Computed values

Calculations on La2Ir2In (space group Immm) with DFT-r2SCAN yield a number of electrons in occupied 5s states per In atom of 1.2, a centre of gravity of the occupied In 5s states with respect to the Fermi energy of -6.18 eV, a number of electrons in occupied 5p states per In atom of 2.0 and a centre of gravity of the occupied In 5p states with respect to the Fermi energy of -2.64 eV. Calculations on monoclinic HoO2SeSm (space group P2_1/m) with DFT-r2SCAN yield a density-of-states mass of conduction electrons of 1.2 m₀, a Nc at 300 K of 3.2e+19 per cm³, a spacing of the two lowest CBs of 0.00 eV, a hole effective mass mh* of 0.87 m₀, a hole DOS mass mdh of 2.4 m₀ and an effective density of states in the valence band at 300 K of 9.6e+19 per cm³.